DFT results

crystal  space group  case  method  result
CuZr2Te4  Fd-3m  -  r²SCAN  density 6.26 g/cm³; energy above competing phases 67 meV/atom; cohesive energy 4.33 eV/atom; states at Fermi level 0.56 per eV per atom
HfMo₈Ga  P-1, No. 2  without spin polarization  r²SCAN  density 10.56 g/cm³; cohesive energy 5.47 eV/atom; states at Fermi level 0.53 per eV per atom
AcTeSe  P2₁/c, No. 14  -  r²SCAN  density 7.58 g/cm³; energy above competing phases 7 meV/atom; cohesive energy 4.66 eV/atom; states at Fermi level 0.08 per eV per atom
SrMg₃P  Pm-3m, No. 221  -  r²SCAN  density 2.31 g/cm³; energy above competing phases 553 meV/atom; cohesive energy 2.13 eV/atom; states at Fermi level 0.55 per eV per atom
BaCdSbH  Pmn21  -  r²SCAN  density 5.93 g/cm³; energy above competing phases 19 meV/atom; cohesive energy 2.74 eV/atom
ZrV₂H₃  R3m, No. 160  -  r²SCAN  density 5.70 g/cm³; energy above competing phases 71 meV/atom; cohesive energy 4.01 eV/atom; states at Fermi level 0.40 per eV per atom
CuIn₃  Cmcm, No. 63  -  r²SCAN  density 7.59 g/cm³; cohesive energy 2.78 eV/atom; states at Fermi level 0.35 per eV per atom
NaZn(OH)3  P42bc  -  r²SCAN  density 3.05 g/cm³; energy above competing phases -7 meV/atom; cohesive energy 3.63 eV/atom
Tl₃In₂F₇  P1, No. 1  -  optB86b-vdW  density 6.82 g/cm³
PtTe  R3m  -  r2SCAN+rVV10  density 12.03 g/cm³; energy above competing phases 90 meV/atom; cohesive energy 4.59 eV/atom; states at Fermi level 0.42 per eV per atom
TlHf₂N₃  P-3m1, No. 164  -  r2SCAN+rVV10  density 11.75 g/cm³; cohesive energy 6.43 eV/atom
Li₄Ba₂AlP  Pmm2, No. 25  -  r²SCAN  density 2.92 g/cm³; energy above competing phases 67 meV/atom; cohesive energy 2.58 eV/atom; states at Fermi level 0.21 per eV per atom
CdSbS₂Br  C2/m, No. 12  -  r2SCAN+D4  density 5.08 g/cm³; energy above competing phases -15 meV/atom
LiPdGe₂  Pbam, No. 55  -  r²SCAN  density 6.72 g/cm³; energy above competing phases 68 meV/atom; cohesive energy 3.69 eV/atom; states at Fermi level 0.25 per eV per atom
CsNi₂Te₃  P-3m1, No. 164  -  r2SCAN+rVV10  density 5.77 g/cm³; energy above competing phases 44 meV/atom; cohesive energy 3.48 eV/atom
YZrNi₂Ge₄  Immm, No. 71  -  r²SCAN  density 7.30 g/cm³; energy above competing phases 7 meV/atom; cohesive energy 5.02 eV/atom; states at Fermi level 0.32 per eV per atom